Calculations on Ti2Pt2Cu2InAl in P-4m2 with r2SCAN+SOC yield an electronic DOS in a window of about ±0.4 eV centered on the Fermi energy of 0.410 states/eV per atom. Calculations on the Mn-Co-Ni compound MnCoNi₆ in C2/m, monoclinic with LDA yield an electronic DOS in a window of about ±0.4 eV centered on the Fermi energy of 1.467 states/eV per atom, a spin polarisation near the Fermi level of -30.34 % and a maximum site-projected spin moment of 2.986 μB. With r²SCAN, we obtain for the neutral nitrogen vacancy in Hf₃N (hafnium nitride) in P6₃22, hexagonal (24-atom cell) an electronic DOS in a window of about ±0.4 eV centered on the Fermi energy of 0.543 states/eV per atom. With OFR2, we obtain for the neutral tin vacancy in HfSnS₂Te₂ in P3̄m1, trigonal (24-atom cell) an electronic DOS in a window of about ±0.4 eV centered on the Fermi energy of 0.256 states/eV per atom. With HSE, we obtain for cadmium on the indium site (site 1 of 3) in In₃Ga₃P₂Sb₄ in Cm, monoclinic (1 in 9) an electronic DOS in a window of about ±0.4 eV centered on the Fermi energy of 0.121 states/eV per atom. With HSE, we obtain for WN in Pm-3m an electronic DOS in a window of about ±0.4 eV centered on the Fermi energy of 0.215 states/eV per atom. Calculations on tellurium on the phosphorus site (site 2 of 6) in WMo₃P₆As₂ in Cm, monoclinic (1 in 18) with HSE yield an electronic DOS in a window of about ±0.4 eV centered on the Fermi energy of 0.095 states/eV per atom. Calculations on titanium on the zirconium site in Y-Zr-Ga compound YZr₂Ga₉ in P4/mmm, tetragonal (1 in 4) with GGA-PBEsol yield an electronic DOS in a window of about ±0.4 eV centered on the Fermi energy of 0.399 states/eV per atom. Calculations on the Ca-Pd-Sn compound CaPdSn in P31m, trigonal with r²SCAN yield an electronic DOS in a window of about ±0.4 eV centered on the Fermi energy of 0.439 states/eV per atom. Calculations on MgRu₂B₂ (magnesium ruthenium boride) in P4/mbm, tetragonal with HSEsol yield an electronic DOS in a window of about ±0.4 eV centered on the Fermi energy of 0.225 states/eV per atom. With HSE, we obtain for C substituting for N in antiperovskite Sc3InN in Pm-3m (1 in 8) an electronic DOS in a window of about ±0.4 eV centered on the Fermi energy of 0.369 states/eV per atom. Calculations on Hf3Si in I4/mmm with r²SCAN yield an electronic DOS in a window of about ±0.4 eV centered on the Fermi energy of 0.730 states/eV per atom. With r²SCAN, we obtain for NiTi in P21/m an electronic DOS in a window of about ±0.4 eV centered on the Fermi energy of 0.743 states/eV per atom. With HSEsol, we obtain for Mg4Pt2PdAg in R-3m an electronic DOS in a window of about ±0.4 eV centered on the Fermi energy of 0.285 states/eV per atom. Calculations on titanium on the platinum site in L11 PtCu (1 in 16) with HSE yield an electronic DOS in a window of about ±0.4 eV centered on the Fermi energy of 0.376 states/eV per atom. Calculations on a neutral gold-on-silver antisite in Au₅AgSb (gold silver antimonide) in P4/mmm, tetragonal (28-atom cell) with HSE yield an electronic DOS in a window of about ±0.4 eV centered on the Fermi energy of 0.304 states/eV per atom. Calculations on iron on the niobium site in Nb₃S₄ (niobium sulfide) in P6₃/m, hexagonal (16.7% Fe) with GGA-PBEsol yield an electronic DOS in a window of about ±0.4 eV centered on the Fermi energy of 0.432 states/eV per atom, a spin polarisation near the Fermi level of 0.33 %, a total spin moment ms of the cell of 2.163 μB and a maximum site-projected spin moment of 2.354 μB. With r²SCAN, we obtain for cadmium on the gallium site (site 2 of 2) in Ga₃AlSb₄ (gallium aluminum antimonide) in I222, orthorhombic (1 in 9) an electronic DOS in a window of about ±0.4 eV centered on the Fermi energy of 0.361 states/eV per atom. With HSE, we obtain for Ti₆SnGePt in P6̄, hexagonal an electronic DOS in a window of about ±0.4 eV centered on the Fermi energy of 0.653 states/eV per atom and an excess enthalpy over a mechanical mixture of P6̄2m Ti₆Ge₂Pt and P6̄2m Ti₆Sn₂Pt of -8.422 meV/atom. With SCAN, we obtain for Mg₂CdY₃Au₂Ag in Amm2, orthorhombic an electronic DOS in a window of about ±0.4 eV centered on the Fermi energy of 0.679 states/eV per atom. Calculations on titanium on the zirconium site in Zr₂C (zirconium carbide) in P3̄m1, trigonal (25% Ti) with r²SCAN yield an electronic DOS in a window of about ±0.4 eV centered on the Fermi energy of 0.759 states/eV per atom. Calculations on the Sr-Pt-Ga-Bi compound Sr₂Pt₄Ga₃Bi in C222, orthorhombic with MS-PBEl yield an electronic DOS in a window of about ±0.4 eV centered on the Fermi energy of 0.436 states/eV per atom. Calculations on a neutral tellurium-on-selenium antisite (site 3 of 8) in Hf₄ZrSe₈Te₂ in P3m1, trigonal (45-atom cell) with rev-vdW-DF2 yield an electronic DOS in a window of about ±0.4 eV centered on the Fermi energy of 0.199 states/eV per atom. Calculations on nitrogen on the carbon site in TiV₂C₂ (titanium vanadium carbide) in Immm, orthorhombic (7.14% N) with LDA yield an electronic DOS in a window of about ±0.4 eV centered on the Fermi energy of 0.436 states/eV per atom. With LDA, we obtain for manganese on the titanium site in Heusler TiCo₂Al (1 in 8) an electronic DOS in a window of about ±0.4 eV centered on the Fermi energy of 0.679 states/eV per atom, a spin polarisation near the Fermi level of 22.02 %, a total spin moment ms of the cell of 9.605 μB and a maximum site-projected spin moment of 2.794 μB. Calculations on the neutral lanthanum vacancy (site 1 of 2) in La₂ScZrAs₄ (lanthanum scandium zirconium arsenide) in P2/m, monoclinic (32-atom cell) with HSEsol yield an electronic DOS in a window of about ±0.4 eV centered on the Fermi energy of 0.131 states/eV per atom. Calculations on NdAlGe₂ (neodymium aluminum germanide) in P3̄m1, trigonal with HSE yield an electronic DOS in a window of about ±0.4 eV centered on the Fermi energy of 0.546 states/eV per atom, a spin polarisation near the Fermi level of 81.29 % and a maximum site-projected spin moment of 3.671 μB. With r2SCAN+SOC, we obtain for a neutral Pd vacancy (next to 8 Pd and 4 Ta) in TaPd6Bi in P4/mmm (32-atom cell) an electronic DOS in a window of about ±0.4 eV centered on the Fermi energy of 0.497 states/eV per atom. Calculations on TiSn₃NbS₁₀ (titanium tin niobium sulfide) in P3m1, trigonal with HSEsol yield an electronic DOS in a window of about ±0.4 eV centered on the Fermi energy of 0.170 states/eV per atom. Calculations on the In-Ga-Sn compound In₉Ga₂Sn in Pmmm, orthorhombic with HISS yield an electronic DOS in a window of about ±0.4 eV centered on the Fermi energy of 0.392 states/eV per atom. Calculations on a neutral molybdenum-on-niobium antisite (site 3 of 3) in Nb-Mo compound Nb₃Mo₄ in R3m, rhombohedral (28-atom cell) with HSE yield an electronic DOS in a window of about ±0.4 eV centered on the Fermi energy of 0.461 states/eV per atom. With LDA, we obtain for the Ag-Cu-Zn compound AgCu₄Zn₈ in C2/m, monoclinic an electronic DOS in a window of about ±0.4 eV centered on the Fermi energy of 0.205 states/eV per atom.